{"formula": "corundum (Al2O3)", "case": "Hf–Mg complex (Hf_Al–Mg_Al), lowest-energy configuration for each charge state", "xc": "r2SCAN meta-GGA", "remark": "the supercell may bias an open shell's anisotropy; not checked against measurements", "P_min (q = -1, EF at VBM), lowest principal value of the elastic dipole tensor Pij (P > 0 for expansion) [eV]": 12.0, "middle principal elastic dipole moment at charge -1, Fermi level at VBM (sign convention: positive expands the crystal) [eV]": 32.9, "maximum eigenvalue of the elastic dipole tensor Pij for q = -1 and EF = E_VBM (positive = expansive) [eV]": 32.9}